Simulation summary

Crystal & Symmetry & System & Theory & Remark & Result \\
\hline
Sc3RhNi2Sn3 & P-62m & (10-10) surface, 18.8 Å film & r2SCAN & - & average DOS within approximately ±0.2 eV of the Fermi level 0.479 states/eV per atom \\
monoclinic palladium selenite & C2/m, #12 & - & HISS & doubtful: differences from other cells or methods may come from unequal k-meshes, smearings or other settings & CBM effective mass 1.26 m₀ \\
rhombohedral AgY & R$\bar{3}$m, #166 & - & r2SCAN & - & unit cell dimension a 5.124 Å; c-axis lattice parameter 6.285 Å; crystallographic density D$_x$ 6.859 g/cm^3; mean nearest-neighbour (NN) spacing 3.138 Å; average distance from Ag to its 8 nearest neighbors 3.139 Å \\
tetragonal AlIr$_8$(001) surface & I4/mmm, #139 & 5.8 Å thin film & r2SCAN & - & average DOS within approximately ±0.2 eV of the Fermi level 1.286 states/eV per atom \\
tetragonal Sn$_2$InPdBa(100) surface & I4mm, #107 & 9.7 Å thin film & MACE-MPA-0 (machine-learned potential) & - & E$_{surf}$ 0.53 J m⁻² \\
tetragonal lithium orthoniobate(100) surface & I4/mmm, #139 & 6.1 Å thin film & HSE06 & - & E$_{surf}$ 0.68 J m⁻² \\
monoclinic Ta$_2$ScYO$_8$ & P2, #3 & - & r2SCAN & doubtful & CBM effective mass 1.88 m₀ \\
FrK2NbO4 & I-42m & - & PBEsol & - & CBM effective mass 0.51 m₀ \\
SrLaCuTe3 & Cmcm & - & r2SCAN & - & unit cell dimension a 4.455 Å; lattice parameter b 14.56 Å; c-axis lattice parameter 11.96 Å \\
hexagonal ordered Ba$_{0.5}$Ca$_{0.5}$Rh$_3$Ge$_2$ & P6/mmm, #191 & - & HSE06 & - & volume per atom 17.6 Å³/atom \\
rhombohedral ordered Hg$_{0.4}$Zn$_{0.6}$Se$_{0.2}$Te$_{0.8}$(11$\bar{2}$0) surface & R3m, #160 & 4.4 Å thin film & HSE06 & - & calculated min. direct gap 2.525 eV \\
tetragonal CuPt$_3$Sc$_2$Si$_4$ & P$\bar{4}$m2, #115 & neutral interstitial silicon, 40-atom supercell, referenced to the pure elements & PBEsol & - & E$_f$ 2.06 eV \\
Ruddlesden-Popper ZrBa$_2$O$_4$ & - & calcium dopant on a zirconium site, 1 out of 5 & optB86b-vdW & - & calculated widest band gap in the vicinity of the Fermi level 3.494 eV; calculated occupied-unoccupied gap 0.000 eV \\
triclinic OsLa$_6$I$_{10}$ & P$\bar{1}$, #2 & neutral lanthanum monovacancy (site 2 of 3), 34-atom supercell & HSE06 & - & calculated widest band gap in the vicinity of the Fermi level 1.209 eV; calculated occupied-unoccupied gap 0.746 eV; cell spin magnetic moment 1 μ_B; largest local magnetic moment (spin contribution) 0.071 μ_B \\
monoclinic MnHfO$_4$(010) surface & P2/c, #13 & 5.1 Å thin film & HSE06 & not the ground state & calculated bandgap 2.83 eV \\
tetragonal AgNiPt$_2$(110) surface & P4/mmm, #123 & 5.8 Å thin film & PBEsol & - & E$_{surf}$ 2.06 J m⁻² \\